Relaxed structures from a DFT study of Al(CH3)3 adsorbed on Ru(10-15) precovered with 5.9 Al per nm²

They can include metastable forms and reference structures, such as a clean host or a free molecule. Learned potentials proposed many of the starting structures, and made any amorphous part.

A slab (Al9C3H9Ru80), relaxed in rev-vdW-DF2 with the first 40 atoms held:
101
Lattice="12.5651 0 0 -1.1695 10.7792 0 0 0 25" pbc="T T F"
Ru 6.883 0.747 6
Ru 6.591 3.442 6
Ru 6.299 6.136 6
Ru 6.006 8.831 6
Ru 0.308 0.034 6.134
Ru 0.016 2.728 6.134
Ru -0.276 5.423 6.134
Ru -0.569 8.118 6.134
Ru 4.544 1.856 6.803
Ru 4.252 4.551 6.803
Ru 3.96 7.246 6.803
Ru 3.667 9.941 6.803
Ru 10.535 1.143 6.937
Ru 10.242 3.838 6.937
Ru 9.95 6.533 6.937
Ru 9.657 9.227 6.937
Ru 2.498 0.271 7.607
Ru 2.205 2.966 7.607
Ru 1.913 5.661 7.607
Ru 1.621 8.355 7.607
Ru 8.196 2.252 7.741
Ru 7.903 4.947 7.741
Ru 7.611 7.642 7.741
Ru 7.318 10.337 7.741
Ru 0.159 1.381 8.411
Ru -0.134 4.075 8.411
Ru -0.426 6.77 8.411
Ru -0.718 9.465 8.411
Ru 6.149 0.667 8.544
Ru 5.857 3.362 8.544
Ru 5.564 6.057 8.544
Ru 5.272 8.752 8.544
Ru 10.385 2.49 9.214
Ru 10.092 5.185 9.214
Ru 9.8 7.88 9.214
Ru 9.508 10.574 9.214
Ru 3.81 1.777 9.348
Ru 3.518 4.471 9.348
Ru 3.225 7.166 9.348
Ru 2.933 9.861 9.348
Ru 8.315 0.896 10.007
Ru 8.021 3.603 10.008
Ru 7.737 6.299 10.002
Ru 7.445 8.979 10.009
Ru 1.765 0.191 10.149
Ru 1.467 2.887 10.146
Ru 1.175 5.582 10.149
Ru 0.882 8.275 10.147
Ru 5.998 2.016 10.821
Ru 5.696 4.713 10.812
Ru 5.397 7.398 10.812
Ru 5.118 10.098 10.824
Ru 11.374 6.688 10.95
Ru 11.961 1.302 10.963
Ru 11.674 3.985 10.959
Ru 11.085 9.384 10.953
Ru 3.957 0.432 11.576
Ru 9.624 2.407 11.643
Ru 3.651 3.118 11.56
Ru 3.36 5.817 11.564
Ru 3.06 8.514 11.567
Ru 9.316 5.114 11.7
Ru 8.732 10.473 11.703
Ru 9.011 7.799 11.761
Ru 1.557 1.534 12.433
Ru 1.26 4.225 12.435
Ru 0.96 6.922 12.432
Ru 0.671 9.615 12.43
Ru 6.649 8.904 12.533
Ru 7.541 0.815 12.57
Ru 7.255 3.511 12.584
Ru 6.991 6.219 12.588
Ru 11.563 5.344 13.136
Ru 11.262 8.039 13.139
Ru 10.993 10.733 13.148
Ru 11.868 2.652 13.178
Ru 5.293 1.935 13.307
Ru 4.961 4.594 13.315
Ru 4.674 7.348 13.322
Ru 4.411 10.021 13.304
Al 9.926 1.1 13.834
Al 9.628 3.73 13.837
Al 3.28 0.351 14.039
Al 2.985 3.045 14.047
Al 2.703 5.747 14.031
Al 2.398 8.439 14.046
Al 9.289 6.43 14.061
Al 9.081 9.204 14.056
Al 6.159 6.057 14.99
C 8.233 9.412 15.864
H 7.386 8.725 16.009
H 7.83 10.429 16.015
C 9.349 6.14 16.059
H 10.418 6.205 16.32
H 8.993 5.146 16.379
H 8.806 6.895 16.644
H 8.987 9.231 16.648
C 6.144 6.034 16.957
H 5.092 5.927 17.269
H 6.709 5.181 17.361
H 6.541 6.956 17.406

A slab (Al9C3H9Ru80), relaxed in rev-vdW-DF2 with the first 40 atoms held:
101
Lattice="12.5651 0 0 -1.1695 10.7792 0 0 0 25" pbc="T T F"
Ru 6.883 0.747 6
Ru 6.591 3.442 6
Ru 6.299 6.136 6
Ru 6.006 8.831 6
Ru 0.308 0.034 6.134
Ru 0.016 2.728 6.134
Ru -0.276 5.423 6.134
Ru -0.569 8.118 6.134
Ru 4.544 1.856 6.803
Ru 4.252 4.551 6.803
Ru 3.96 7.246 6.803
Ru 3.667 9.941 6.803
Ru 10.535 1.143 6.937
Ru 10.242 3.838 6.937
Ru 9.95 6.533 6.937
Ru 9.657 9.227 6.937
Ru 2.498 0.271 7.607
Ru 2.205 2.966 7.607
Ru 1.913 5.661 7.607
Ru 1.621 8.355 7.607
Ru 8.196 2.252 7.741
Ru 7.903 4.947 7.741
Ru 7.611 7.642 7.741
Ru 7.318 10.337 7.741
Ru 0.159 1.381 8.411
Ru -0.134 4.075 8.411
Ru -0.426 6.77 8.411
Ru -0.718 9.465 8.411
Ru 6.149 0.667 8.544
Ru 5.857 3.362 8.544
Ru 5.564 6.057 8.544
Ru 5.272 8.752 8.544
Ru 10.385 2.49 9.214
Ru 10.092 5.185 9.214
Ru 9.8 7.88 9.214
Ru 9.508 10.574 9.214
Ru 3.81 1.777 9.348
Ru 3.518 4.471 9.348
Ru 3.225 7.166 9.348
Ru 2.933 9.861 9.348
Ru 8.309 0.902 9.994
Ru 8.02 3.601 10.007
Ru 7.724 6.292 9.975
Ru 7.436 8.982 10.006
Ru 1.767 0.19 10.147
Ru 1.473 2.89 10.15
Ru 1.188 5.583 10.153
Ru 0.887 8.276 10.151
Ru 5.995 2.02 10.813
Ru 5.699 4.703 10.835
Ru 5.405 7.408 10.836
Ru 5.12 10.092 10.812
Ru 11.966 1.298 10.962
Ru 11.67 3.988 10.963
Ru 11.379 6.688 10.955
Ru 11.082 9.386 10.963
Ru 3.959 0.431 11.588
Ru 9.625 2.404 11.65
Ru 3.66 3.124 11.582
Ru 3.389 5.821 11.607
Ru 3.073 8.511 11.584
Ru 8.746 10.497 11.647
Ru 9.317 5.116 11.684
Ru 9.028 7.781 11.685
Ru 1.553 1.523 12.422
Ru 1.236 4.234 12.438
Ru 0.951 6.915 12.431
Ru 0.655 9.618 12.434
Ru 7.286 3.5 12.55
Ru 7 6.211 12.511
Ru 7.541 0.817 12.572
Ru 6.696 8.921 12.551
Ru 11.855 2.645 13.172
Ru 11.525 5.352 13.165
Ru 11.241 8.024 13.164
Ru 10.975 10.741 13.173
Ru 5.288 1.908 13.287
Ru 4.407 10.045 13.286
Ru 4.995 4.575 13.408
Ru 4.692 7.378 13.404
Al 9.036 9.204 13.845
Al 9.887 1.075 13.871
Al 9.624 3.732 13.854
Al 2.927 3.031 14.017
Al 2.689 5.745 14.029
Al 9.217 6.458 14.043
Al 2.343 8.446 14.02
Al 3.267 0.352 14.054
Al 6.502 6.146 14.938
H 5.337 3.594 15.389
H 4.855 8.363 15.411
C 5.979 4.403 15.814
C 5.651 7.716 15.856
H 6.923 3.877 16.029
C 8.748 6.486 16.075
H 6.454 8.434 16.082
H 9.734 6.126 16.42
H 8.632 7.513 16.454
H 8.038 5.843 16.629
H 5.471 4.701 16.747
H 5.205 7.321 16.784

A slab (Al9C3H9Ru80), relaxed in rev-vdW-DF2 with the first 40 atoms held:
101
Lattice="12.5651 0 0 -1.1695 10.7792 0 0 0 25" pbc="T T F"
Ru 6.883 0.747 6
Ru 6.591 3.442 6
Ru 6.299 6.136 6
Ru 6.006 8.831 6
Ru 0.308 0.034 6.134
Ru 0.016 2.728 6.134
Ru -0.276 5.423 6.134
Ru -0.569 8.118 6.134
Ru 4.544 1.856 6.803
Ru 4.252 4.551 6.803
Ru 3.96 7.246 6.803
Ru 3.667 9.941 6.803
Ru 10.535 1.143 6.937
Ru 10.242 3.838 6.937
Ru 9.95 6.533 6.937
Ru 9.657 9.227 6.937
Ru 2.498 0.271 7.607
Ru 2.205 2.966 7.607
Ru 1.913 5.661 7.607
Ru 1.621 8.355 7.607
Ru 8.196 2.252 7.741
Ru 7.903 4.947 7.741
Ru 7.611 7.642 7.741
Ru 7.318 10.337 7.741
Ru 0.159 1.381 8.411
Ru -0.134 4.075 8.411
Ru -0.426 6.77 8.411
Ru -0.718 9.465 8.411
Ru 6.149 0.667 8.544
Ru 5.857 3.362 8.544
Ru 5.564 6.057 8.544
Ru 5.272 8.752 8.544
Ru 10.385 2.49 9.214
Ru 10.092 5.185 9.214
Ru 9.8 7.88 9.214
Ru 9.508 10.574 9.214
Ru 3.81 1.777 9.348
Ru 3.518 4.471 9.348
Ru 3.225 7.166 9.348
Ru 2.933 9.861 9.348
Ru 8.312 0.9 9.994
Ru 8.025 3.589 10.007
Ru 7.721 6.289 10.006
Ru 7.435 8.991 10.007
Ru 1.76 0.192 10.143
Ru 1.466 2.887 10.146
Ru 1.182 5.579 10.144
Ru 0.891 8.278 10.149
Ru 5.988 2.011 10.809
Ru 5.708 4.704 10.824
Ru 5.416 7.404 10.828
Ru 5.109 10.102 10.829
Ru 11.966 1.302 10.948
Ru 11.669 3.996 10.961
Ru 11.38 6.685 10.96
Ru 11.087 9.375 10.957
Ru 3.94 0.425 11.565
Ru 3.642 3.133 11.565
Ru 3.376 5.816 11.585
Ru 3.077 8.516 11.573
Ru 9.614 2.386 11.698
Ru 9.329 5.105 11.652
Ru 9.041 7.792 11.65
Ru 8.733 10.501 11.698
Ru 1.547 1.532 12.426
Ru 1.251 4.23 12.437
Ru 0.963 6.909 12.419
Ru 0.66 9.631 12.427
Ru 6.726 8.902 12.521
Ru 7.584 0.823 12.583
Ru 7.262 3.511 12.591
Ru 6.967 6.195 12.574
Ru 11.842 2.643 13.148
Ru 10.966 10.739 13.139
Ru 11.559 5.345 13.173
Ru 11.275 8.034 13.169
Ru 5.23 1.962 13.298
Ru 5.002 4.614 13.305
Ru 4.676 7.336 13.346
Ru 4.42 9.953 13.421
Al 9.611 3.806 13.853
Al 9.307 6.464 13.875
Al 9.062 9.12 13.85
Al 3.299 0.35 14.028
Al 2.969 3.05 14.049
Al 2.692 5.742 14.036
Al 2.302 8.432 14.001
Al 9.843 1.061 14.074
Al 6.765 0.979 14.969
H 5.244 7.635 15.137
C 5.195 8.808 15.125
H 6.243 9.045 15.368
H 4.561 8.996 16.004
C 9.945 1.01 16.09
H 11.022 1.08 16.315
H 9.569 0.074 16.533
H 9.441 1.851 16.59
C 6.756 1.013 16.935
H 5.707 0.893 17.253
H 7.114 1.978 17.322
H 7.353 0.216 17.4

A slab (Al9C3H9Ru80), relaxed in rev-vdW-DF2 with the first 40 atoms held:
101
Lattice="12.5651 0 0 -1.1695 10.7792 0 0 0 25" pbc="T T F"
Ru 6.883 0.747 6
Ru 6.591 3.442 6
Ru 6.299 6.136 6
Ru 6.006 8.831 6
Ru 0.308 0.034 6.134
Ru 0.016 2.728 6.134
Ru -0.276 5.423 6.134
Ru -0.569 8.118 6.134
Ru 4.544 1.856 6.803
Ru 4.252 4.551 6.803
Ru 3.96 7.246 6.803
Ru 3.667 9.941 6.803
Ru 10.535 1.143 6.937
Ru 10.242 3.838 6.937
Ru 9.95 6.533 6.937
Ru 9.657 9.227 6.937
Ru 2.498 0.271 7.607
Ru 2.205 2.966 7.607
Ru 1.913 5.661 7.607
Ru 1.621 8.355 7.607
Ru 8.196 2.252 7.741
Ru 7.903 4.947 7.741
Ru 7.611 7.642 7.741
Ru 7.318 10.337 7.741
Ru 0.159 1.381 8.411
Ru -0.134 4.075 8.411
Ru -0.426 6.77 8.411
Ru -0.718 9.465 8.411
Ru 6.149 0.667 8.544
Ru 5.857 3.362 8.544
Ru 5.564 6.057 8.544
Ru 5.272 8.752 8.544
Ru 10.385 2.49 9.214
Ru 10.092 5.185 9.214
Ru 9.8 7.88 9.214
Ru 9.508 10.574 9.214
Ru 3.81 1.777 9.348
Ru 3.518 4.471 9.348
Ru 3.225 7.166 9.348
Ru 2.933 9.861 9.348
Ru 8.306 0.899 10.004
Ru 8.015 3.6 10.007
Ru 7.73 6.296 9.994
Ru 7.441 8.986 9.992
Ru 1.764 0.195 10.144
Ru 1.474 2.889 10.146
Ru 1.172 5.581 10.141
Ru 0.875 8.275 10.141
Ru 6.003 2.021 10.829
Ru 5.697 4.709 10.823
Ru 5.403 7.409 10.82
Ru 5.107 10.088 10.826
Ru 11.963 1.298 10.967
Ru 11.672 3.996 10.969
Ru 11.386 6.686 10.977
Ru 11.094 9.383 10.971
Ru 3.961 0.429 11.568
Ru 3.669 3.131 11.589
Ru 3.362 5.801 11.56
Ru 3.023 8.513 11.591
Ru 9.623 2.41 11.657
Ru 9.33 5.104 11.66
Ru 9.037 7.801 11.656
Ru 8.745 10.492 11.662
Ru 1.535 1.548 12.421
Ru 1.257 4.225 12.429
Ru 0.972 6.937 12.432
Ru 0.683 9.592 12.42
Ru 7.591 0.821 12.523
Ru 7.261 3.526 12.569
Ru 6.996 6.205 12.595
Ru 6.697 8.915 12.584
Ru 11.852 2.656 13.174
Ru 11.553 5.347 13.184
Ru 11.259 8.04 13.178
Ru 10.977 10.729 13.175
Ru 4.994 4.652 13.323
Ru 4.628 7.337 13.288
Ru 5.277 1.91 13.352
Ru 4.382 10.052 13.357
Al 9.936 1.086 13.873
Al 9.601 3.764 13.876
Al 9.293 6.46 13.896
Al 8.993 9.166 13.897
Al 3.186 0.367 13.967
Al 2.994 3.055 14.036
Al 2.694 5.724 14.017
Al 2.341 8.442 14.292
Al 6.631 7.55 14.805
C 6.111 0.509 15.07
H 5.933 1.642 15.203
H 7.189 0.397 15.257
H 5.532 0.07 15.898
C 1.959 8.422 16.259
H 1.379 7.528 16.54
H 1.37 9.3 16.573
C 6.749 7.616 16.777
H 2.901 8.415 16.83
H 6.181 8.486 17.145
H 6.291 6.709 17.202
H 7.778 7.694 17.156

A slab (Al9C3H9Ru80), relaxed in rev-vdW-DF2 with the first 40 atoms held:
101
Lattice="12.5651 0 0 -1.1695 10.7792 0 0 0 25" pbc="T T F"
Ru 6.883 0.747 6
Ru 6.591 3.442 6
Ru 6.299 6.136 6
Ru 6.006 8.831 6
Ru 0.308 0.034 6.134
Ru 0.016 2.728 6.134
Ru -0.276 5.423 6.134
Ru -0.569 8.118 6.134
Ru 4.544 1.856 6.803
Ru 4.252 4.551 6.803
Ru 3.96 7.246 6.803
Ru 3.667 9.941 6.803
Ru 10.535 1.143 6.937
Ru 10.242 3.838 6.937
Ru 9.95 6.533 6.937
Ru 9.657 9.227 6.937
Ru 2.498 0.271 7.607
Ru 2.205 2.966 7.607
Ru 1.913 5.661 7.607
Ru 1.621 8.355 7.607
Ru 8.196 2.252 7.741
Ru 7.903 4.947 7.741
Ru 7.611 7.642 7.741
Ru 7.318 10.337 7.741
Ru 0.159 1.381 8.411
Ru -0.134 4.075 8.411
Ru -0.426 6.77 8.411
Ru -0.718 9.465 8.411
Ru 6.149 0.667 8.544
Ru 5.857 3.362 8.544
Ru 5.564 6.057 8.544
Ru 5.272 8.752 8.544
Ru 10.385 2.49 9.214
Ru 10.092 5.185 9.214
Ru 9.8 7.88 9.214
Ru 9.508 10.574 9.214
Ru 3.81 1.777 9.348
Ru 3.518 4.471 9.348
Ru 3.225 7.166 9.348
Ru 2.933 9.861 9.348
Ru 8.312 0.902 9.996
Ru 8.017 3.596 10.005
Ru 7.719 6.291 10.013
Ru 7.432 8.986 10.004
Ru 1.766 0.192 10.148
Ru 1.473 2.885 10.145
Ru 0.888 8.278 10.145
Ru 1.19 5.582 10.155
Ru 5.996 2.017 10.808
Ru 5.703 4.714 10.837
Ru 5.412 7.398 10.837
Ru 5.12 10.096 10.808
Ru 11.963 1.298 10.966
Ru 11.672 3.993 10.97
Ru 11.381 6.686 10.968
Ru 11.084 9.382 10.967
Ru 3.956 0.429 11.586
Ru 3.663 3.126 11.573
Ru 3.381 5.82 11.611
Ru 3.078 8.512 11.573
Ru 9.626 2.407 11.657
Ru 9.329 5.103 11.661
Ru 9.036 7.796 11.66
Ru 8.747 10.492 11.656
Ru 1.544 1.52 12.421
Ru 1.252 4.222 12.436
Ru 0.961 6.925 12.435
Ru 0.662 9.627 12.422
Ru 7.284 3.503 12.544
Ru 6.695 8.919 12.544
Ru 7.545 0.818 12.568
Ru 6.989 6.211 12.557
Ru 11.843 2.646 13.179
Ru 11.551 5.344 13.181
Ru 11.257 8.039 13.178
Ru 10.965 10.734 13.177
Ru 5.289 1.907 13.28
Ru 4.406 10.049 13.28
Ru 4.987 4.58 13.399
Ru 4.683 7.373 13.399
Al 9.88 1.073 13.874
Al 9.6 3.77 13.878
Al 9.298 6.463 13.884
Al 9.014 9.158 13.878
Al 2.954 3.015 13.998
Al 2.363 8.467 13.998
Al 3.269 0.354 14.053
Al 2.556 5.729 14.058
H 6.232 3.691 15.068
H 5.706 8.517 15.073
Al 4.635 5.956 15.566
C 5.833 4.379 15.856
C 5.468 7.753 15.854
H 1.74 5.642 16.105
H 6.748 4.842 16.265
H 6.463 7.495 16.259
C 2.782 5.754 16.479
H 5.363 3.717 16.599
H 4.867 8.293 16.603
H 2.916 4.865 17.119
H 2.722 6.652 17.12
